Crystal & System & Theory & Remark & Result \\
\hline
magnesium and silicon co-doped GaN, hexagonal BN-like polymorph with planarity enforced, 16.7% and 16.7% of cation sites respectively & clamped to the wurtzite phase's (0001) plane at 0% biaxial strain, one quasi-random Ga32Mg8Si8N48 cell & r²SCAN+rVV10 & not checked against measurements & lattice parameter a 3.165 Å; lattice constant c 4.919 Å \\
cadmium-doped ZnO, hexagonal BN-like polymorph with planarity enforced, 8.33% cation-site doping & clamped to the wurtzite phase's (0001) plane at -3% biaxial strain, one quasi-random Zn44Cd4O48 cell & PBEsol & not checked against measurements & lattice parameter a 3.162 Å; lattice constant c 5.731 Å \\
sodium and indium co-doped ZnO, hexagonal BN-like polymorph with planarity enforced, 4.17% and 4.17% of cation sites respectively & stress-free, one quasi-random Zn44Na2In2O48 cell & PBEsol & not checked against measurements & lattice parameter a 3.441 Å; lattice constant c 4.492 Å \\
layered hexagonal (held flat) AlN with Be on 25% of the cation sites and Ti on 25% of the cation sites & stress-free, one quasi-random Al24Be12Ti12N48 cell & r²SCAN & not checked against measurements & lattice parameter a 3.247 Å; lattice constant c 4.247 Å \\
layered hexagonal (held flat) ZnO with Be on 25% of the cation sites & clamped to the wurtzite phase's (0001) plane at -1% biaxial strain, one quasi-random Zn36Be12O48 cell & r²SCAN & not checked against measurements & lattice parameter a 3.067 Å; lattice constant c 5.264 Å \\
polar orthorhombic (Pca21) Hf0.25Zr0.75O2 with Si on 3.12% of the cation sites & stress-free, one quasi-random Zr24Hf7SiO64 cell & r²SCAN+rVV10 & not checked against measurements & lattice parameter a 5.275 Å; b-axis lattice parameter 5.036 Å; lattice constant c 5.061 Å \\
B/Lu co-doped rocksalt AlN with 16.7% B and 16.7% Lu on the cation sites & stress-free, one quasi-random Al32B8Lu8N48 cell & PBEsol & not checked against measurements & lattice parameter a 4.220 Å \\
wurtzite GaN with Sr on 25% of the cation sites and Ti on 25% of the cation sites & stress-free, one quasi-random Ga24Sr12Ti12N48 cell & r²SCAN & not checked against measurements & lattice parameter a 3.420 Å; lattice constant c 5.366 Å \\
zinc blende Al0.75Sc0.25N with Mg on 4.17% of the cation sites and Si on 4.17% of the cation sites & stress-free, one quasi-random Al32Sc12Si2Mg2N48 cell & r²SCAN+rVV10 & not checked against measurements & lattice parameter a 4.494 Å \\
Pca21-phase Hf$_{0.5}$Zr$_{0.5}$O$_{2}$ doped with 6.25% La and 6.25% Gd (cation-site basis) and containing 3.12% compensating O vacancies (O-site basis) & stress-free, one quasi-random Hf14Zr14La2Gd2O62 cell & r²SCAN+rVV10 & not checked against measurements & lattice parameter a 5.280 Å; b-axis lattice parameter 5.100 Å; lattice constant c 5.154 Å \\
polar orthorhombic (Pca21) HfO2 with Sr on 3.12% of the cation sites and Nb on 6.25% of the cation sites & stress-free, one quasi-random Hf29Nb2SrO64 cell & PBEsol & not checked against measurements & lattice parameter a 5.238 Å; b-axis lattice parameter 5.026 Å; lattice constant c 5.053 Å \\
layered hexagonal (held flat) AlN with Sr on 4.17% of the cation sites and Zr on 4.17% of the cation sites & stress-free, one quasi-random Al44Sr2Zr2N48 cell & PBEsol & not checked against measurements & lattice parameter a 3.358 Å; lattice constant c 4.243 Å \\